Computed values

DFT-PBEsol predicts that AuPO4 (C2/c) has a compression modulus of 30 GPa.

DFT-PBEsol gives Ca4Pt4Si3Ge (R3) a compression modulus of 87 GPa.

r2SCAN+D3(BJ) gives In2Al2Se3Te (Pm) a compression modulus of 25 GPa.

DFT-HSE06 predicts that Ag3Al2GaS6 (P31m) has a compression modulus of 79 GPa.

DFT-PBEsol predicts that tetragonal YSc₂ZrSb₂ (I4mm) has a compression modulus of 86 GPa.

DFT-PBEsol gives palmierite-type Sr₃V₂O₈ a compression modulus of 90 GPa.

DFT-PBEsol predicts that tetragonal ordered AlAs₀.₅Sb₀.₅ (I-42d) has a compression modulus of 62 GPa.

DFT-r2SCAN gives Mo5B2As (I4/mcm) a compression modulus of 270 GPa.

rVV10 predicts that rhombohedral Bi₂PoSe₂ (R3m) has a compression modulus of 40 GPa.

DFT-r2SCAN gives MoWRh6Al4 (I4/mmm) a compression modulus of 244 GPa.

PET-OMAD-S (machine-learned potential) gives monoclinic Zr₆Cu₂PN (C2/m) a compression modulus of 123 GPa.

DFT-r2SCAN predicts that orthorhombic BaMgO₂ (Pnma) has a compression modulus of 94 GPa.